Calculated properties

Crystal & Case & Theory & Remark & ΔE$_B$(O 1s, initial state) with respect to the pristine-film O average [eV] & Initial-state chemical shift of the O 1s XPS binding energy from the same atom's defect-free value [eV] \\
\hline
amorphous In-Ga oxide (In:Ga = 1:2) & O atom (bonded to 3 Ga; 3.90 Å from the defect) at an O vacancy holding one H (charge -1; as H on metal; the missing O was bonded to 3 Ga; nearest metals Ga at 1.6 Å, Ga at 2.1 Å, Ga at 2.9 Å, In at 3.1 Å and In at 3.4 Å) & r2SCAN & not checked against measurements; a learned potential made the glass; metals trap two of the electrons, and in HSE06 such forms are almost never as stable as charge +1; includes a lasting rearrangement of the glass; without the cell's charged background, about 0.2 eV higher per unit of positive charge; with the core hole its sign may differ & 0.23 & 0.24 \\
amorphous gallium-zinc oxide (2:1 Ga:Zn) & O atom (bonded to 2 Ga and 1 Zn; 3.75 Å from the defect) at interstitial H (charge -1; as a hydroxyl; nearest metals Ga at 2.5 Å, Zn at 2.5 Å, Zn at 2.5 Å, Zn at 2.6 Å and Ga at 2.7 Å) & r2SCAN & not checked against measurements; a learned potential made the glass; metals trap two of the electrons; includes a lasting rearrangement of the glass; without the cell's charged background, about 0.2 eV higher per unit of positive charge; with the core hole its sign may differ & 0.03 & 0.15 \\